Calculated properties

We ran HSE06 on K4AuI2Cl (P-1) and found that its lattice constant a is 9.737 Å, its lattice constant b is 9.757 Å, its lattice constant c is 9.773 Å, its density is 3.249 g/cm³ and its mean distance to the nearest neighbour is 3.383 Å.